{"compound": "α-cristobalite SiO2(101) with 4.9 single silanols per nm²", "system": "C atom (in C3H11AlNO3; bonded to 3 H and N; one of 3 alike) of the adsorbed product of the step O-AlH2(NMe3)* + O3 → O-AlH(NMe3)(OOOH)* (earlier: AlH3(NMe3) binds at O-H and loses H as H2), coverage 0.61 per nm²", "method": "PBEsol ΔSCF on r2SCAN+rVV10 geometries", "remark": "not checked against measurements; the product may have lower forms", "core-level C 1s binding-energy shift (relative to C bonded to 3 H and N in gaseous AlH3(NMe3)) [eV]": 0.09}
{"compound": "bare monoclinic-phase HfO2 (001) substrate", "system": "C atom (in C3H9Si; bonded to 3 H and Si; C-Si 1.86 Å; one of 2 alike) of reacted SiHMe3 (split into C3H9Si (on Hf and O) and H (on Hf)), surface coverage 0.95 nm⁻²", "method": "PBEsol ΔSCF on r2SCAN+rVV10 geometries", "remark": "not checked against measurements; the surface is metastable, as it has a lower form; other products may be lower", "core-level C 1s binding-energy shift (relative to C bonded to 3 H and Si in gaseous SiHMe3) [eV]": -0.32}
{"compound": "a-Al2O3 (7.2 OH/nm²)", "system": "C atom (in C2H5Zn; bonded to 2 H, C and Zn) of the adsorbed product of the step O-H* + ZnEt2 → O-ZnEt* + C2H6, surface coverage 0.90 nm⁻²", "method": "r2SCAN ΔSCF on r2SCAN+rVV10 geometries", "remark": "not checked against measurements; one small patch, and a learned potential made the glass; the surface is metastable, as it has a lower form; the product may have lower forms", "C 1s binding energy shift referenced to C bonded to 2 H, C and Zn in gaseous diethylzinc [eV]": -0.06, "initial-state C 1s shift relative to C bonded to 2 H, C and Zn in diethylzinc vapour [eV]": 0.74, "final-state (screening) part of the C 1s shift (relative to C bonded to 2 H, C and Zn in gaseous ZnEt2) [eV]": -0.80}
{"compound": "β-Si3N4(0001) (6.0 OH/nm², 6.0 NH/nm²)", "system": "C atom (bonded to 3 H and C; C-C 1.53 Å; one of 2 alike) of intact adsorbed AlEt3, surface coverage 0.67 nm⁻²", "method": "PBEsol ΔSCF on r2SCAN+rVV10 geometries", "remark": "not checked against measurements; the surface is metastable, as it has a lower form", "shift in carbon 1s binding energy from that of carbon bonded to 3 H and one C in the gas-phase AlEt3 monomer [eV]": -0.63}